At the DFT (r2SCAN) level, ScGeNbO6 (Pbcn) shows a theoretical density of 5.24 g/cc, a formation energy ΔE_cp relative to the most competing phases of 53 meV/atom and an E_coh per atom of 6.28 eV atom⁻¹. According to r2SCAN+rVV10, the aluminum zirconium molybdenum sulfide AlZrMoS5 (No. 160) has a ΔE_f of -1.32 eV atom⁻¹.